Simulation summary

Ru₆ZrP₄ (space group No. 187) / GGA-PBEsol / ρ 9.22 g/cm^3 / DOS(E_F) 0.39 per eV per atom
CsAsO₂ (space group No. 57) / r2SCAN+rVV10 / E_form -1.67 eV atom⁻¹
Mo₃Nb₂Si₂N₈ (space group No. 187), nonmagnetic calculation / r2SCAN meta-GGA / V/N 10.9 Å³ per atom
TiN electrode on 2.75-nm-thick HfO₂ and 0.4-nm-thick SiO₂ with 2 scandium atom(s) in the capping plane, 3 oxygen-plane and 4 contact-plane sites unoccupied, and 1 oxygen atom(s) in the second plane / Tsu-Esaki tunnelling with the PBEsol/HSE06 barrier and PBEsol band mass / log10 of the gate leakage current density -8.33 A/cm²